When cubic HfAuGa (space group F-43m, cubic) is calculated with PBE, the net moment is 0.0 μB/atom.
We ran PBE on tetragonal K2HgSnSe4 (space group I-42m, tetragonal) and found that its net moment is 0.0 μB/atom.
When trigonal Ag2CrO2 (space group P-3m1, trigonal) is calculated with r2SCAN+rVV10, the net moment is 0.6 μB/atom.
When orthorhombic AlWO4 (space group Pmmm, orthorhombic) is calculated with r2SCAN, the net moment is 0.0 μB/atom.
We ran r2SCAN+rVV10 on Bi3S4Br (space group C2/m) and found that its net moment is 0.0 μB/atom.
We ran r2SCAN+rVV10 on Tl2Ag2HfSe4 (space group P42/nnm) and found that its net moment is 0.0 μB/atom.
We ran optB86b-vdW on cubic AcPtSb (space group F-43m, cubic) and found that its net moment is 0.0 μB/atom.
When rhombohedral Mg4PdO5 (space group R-3m, rhombohedral) is calculated with PBE, the net moment is 0.2 μB/atom.